First-principles data

Cs2CrF5 in P4/mmm, no. 123 / PBEsol+DMFT / maximum dynamically screened moment of a d shell in the paramagnetic state 2.926 μ_B / maximum instantaneous local moment of a d shell 3.009 μ_B
Ti2N in P63/mmc, no. 194 / PBEsol+DMFT / maximum dynamically screened moment of a d shell in the paramagnetic state 0.191 μ_B / maximum instantaneous local moment of a d shell 1.554 μ_B / m*/m_band 1.262
MnAu2Ga in Fm-3m, no. 225, uniaxial [110] strain of -1.2% / PBEsol+DMFT / maximum dynamically screened moment of a d shell in the paramagnetic state 3.792 μ_B / maximum instantaneous local moment of a d shell 3.887 μ_B
SrPdAuSi2 in I-4m2, no. 119 / PBEsol+DMFT / maximum dynamically screened moment of a d shell in the paramagnetic state 0.000 μ_B / maximum instantaneous local moment of a d shell 0.676 μ_B / m*/m_band 1.005
HfNiPtPd in Pmmm, no. 47 / PBEsol+DMFT / maximum dynamically screened moment of a d shell in the paramagnetic state 0.024 μ_B / maximum instantaneous local moment of a d shell 1.000 μ_B / m*/m_band 1.120
PdAuIn2 in P-3m1, no. 164, +1.5% isotropic strain within the (0001) plane / PBEsol+DMFT / maximum dynamically screened moment of a d shell in the paramagnetic state 0.000 μ_B / maximum instantaneous local moment of a d shell 0.679 μ_B / m*/m_band 1.004
Hf2ZrTi3N6 in C2/m, no. 12 / PBEsol+DMFT / maximum dynamically screened moment of a d shell in the paramagnetic state 0.122 μ_B / maximum instantaneous local moment of a d shell 1.440 μ_B / m*/m_band 1.155
Co5Al4Ge in P4/mmm, no. 123 / PBEsol+DMFT / maximum dynamically screened moment of a d shell in the paramagnetic state 0.288 μ_B / maximum instantaneous local moment of a d shell 1.343 μ_B / m*/m_band 1.485
MoTe2 in P-6m2, no. 187, +3% isotropic strain within the (0001) plane / PBEsol+DMFT / maximum dynamically screened moment of a d shell in the paramagnetic state 0.048 μ_B / maximum instantaneous local moment of a d shell 1.806 μ_B
CoAuIn in Imma, no. 74 / PBEsol+DMFT / maximum dynamically screened moment of a d shell in the paramagnetic state 0.578 μ_B / maximum instantaneous local moment of a d shell 1.488 μ_B / m*/m_band 1.952
LaRuGe2 in R-3m / PBEsol+DMFT / maximum dynamically screened moment of a d shell in the paramagnetic state 0.111 μ_B / maximum instantaneous local moment of a d shell 1.483 μ_B / m*/m_band 1.098
BaNi2P2 in I4/mmm, no. 139, +2.4% isotropic strain within the (001) plane / PBEsol+DMFT / maximum dynamically screened moment of a d shell in the paramagnetic state 0.070 μ_B / maximum instantaneous local moment of a d shell 1.004 μ_B / m*/m_band 1.186
Co5NiAl2 in I4/mmm, no. 139 / PBEsol+DMFT / maximum dynamically screened moment of a d shell in the paramagnetic state 0.729 μ_B / maximum instantaneous local moment of a d shell 1.553 μ_B / m*/m_band 2.171
VSe2 in Pbca, no. 61, using the HfSe2 cell parameters / PBEsol+DMFT / maximum dynamically screened moment of a d shell in the paramagnetic state 1.248 μ_B / maximum instantaneous local moment of a d shell 2.134 μ_B / m*/m_band 2.547
CoBiS in Pmn21, no. 31 / PBEsol+DMFT / maximum dynamically screened moment of a d shell in the paramagnetic state 0.172 μ_B / maximum instantaneous local moment of a d shell 1.387 μ_B / m*/m_band 1.424
spinel TiS2 / PBEsol+DMFT / maximum dynamically screened moment of a d shell in the paramagnetic state 0.000 μ_B / maximum instantaneous local moment of a d shell 1.395 μ_B